DFT results

Formula  System  Theory  Remark  Harmonic vibrational wavenumber ν̃ [cm^-1]
OH-terminated α-cristobalite SiO2(101) with 4.9 single Si-OH groups per nm²  band of the bend of OH bonded to Si (the highest in wavenumber of 6 such; one mode per cell) at the reacting site before the step Si-O-H* + HfCl4 → Si-O-HfCl3* + HCl (earlier: SiCl4 binds at O-H and loses Cl as HCl, then H2O replaces the grafted group's Cl with OH, releasing HCl (three times)), slab model with a cell area of 1.6 nm²  rev-vdW-DF2  such values missed their lab check in r2SCAN+rVV10  1235